At the RPBE level, Ru cluster with 5 atoms on Cu(111) (lowest form found, unreacted with the surface) (remark: the same calculation in r2SCAN+rVV10 missed its lab check; the program warned about an electronic state; its magnetic state differs between methods) shows an energy per atom to break the cluster up completely into isolated adatoms on the surface of 1.46 eV, an energy to remove one atom from the cluster as an isolated adatom of 1.35 eV, a formation energy per metal atom (reference: bulk metal) of 1.79 eV, an energy released per atom on forming the adsorbed cluster from free gas-phase atoms (positive if exothermic) of 4.19 eV and a splitting energy into 3-atom + 2-atom adsorbed clusters of 2.09 eV.